Within HSE06, Y_Sc in a sheet of ScI3 (1 in 8) is found to have a calculated widest gap near the Fermi level of 3.399 eV and a calculated gap between filled and empty levels of 3.399 eV. Within r²SCAN, Pb_Ti in MAX-phase Ti2GaN (6.25% Pb) is found to have a lattice constant a of 3.013 Å, a lattice constant c of 13.62 Å, a mean distance from the doped site to its 3 nearest neighbours of 2.672 Å and a change in volume per atom of 3.930 %. rhombohedral ordered In0.75Ga0.25As0.25Sb0.75 (R3m) was studied in SevenNet-l3i5 (machine-learned potential), where its bulk modulus equals 37 GPa. monoclinic Ga6PNAs3Sb (Pm) was studied in HSE06 (remark: doubtful: it includes the strain energy of another functional's geometry), where its energy of mixing from Ga6P2As3Sb and Ga6N2As3Sb in the Pmm2 structure equals 15.04 meV/atom. Neutral v_Rh in rhombohedral BaRhPt2Ga4 (R-3m) (32-atom cell, from the pure elements) was studied in HSE06 (remark: doubtful: it includes the strain energy of another functional's geometry), where its formation energy equals 1.01 eV. Within PBEsol, Cl substituting for S in Sc4PSe2S (P2/m) (1 in 4) is found to have a substitution energy of 1.51 eV. Ga_Si in orthorhombic Zn2SiO5 (Imm2) (1 in 4) was studied in r²SCAN, where its lattice constant a equals 7.741 Å, its lattice constant b equals 11.14 Å, its lattice constant c equals 5.163 Å, its mean distance from the doped site to its 4 nearest neighbours equals 1.819 Å and its change in volume per atom equals 2.499 %. Within r²SCAN, Ga_Co (next to 1 Cu, 1 In and 6 Sb) in trigonal In3Cu2Co2Sb3 (P3m1) (1 in 6) is found to have a lattice constant a of 4.229 Å, a lattice constant c of 12.85 Å, a mean distance from the doped site to its 8 nearest neighbours of 2.846 Å and a change in volume per atom of 3.089 %. Within rev-vdW-DF2, Sn5PbO8 (P-1) is found to have a hole mass (harmonic mean over directions) of 0.944 m_e and an energy of mixing from Sn3O4 and Pb3O4 in the P21/c structure of 92.27 meV/atom. Zn_Al (site 4 of 6) in monoclinic Ru2NiAgAl6 (C2) (1 in 18) was studied in r²SCAN+SOC, where its density of states within about 0.4 eV of the Fermi level equals 0.220 states/eV per atom. S_Te (site 1 of 3) in monoclinic ZrTe3 (P2_1/m) (1 in 24) was studied in r²SCAN+D3(BJ), where its density of states within about 0.4 eV of the Fermi level equals 0.239 states/eV per atom. monoclinic ZrTi2Te4 (C2/m) was studied in PBEsol, where its volume equals 24.3 Å³/atom.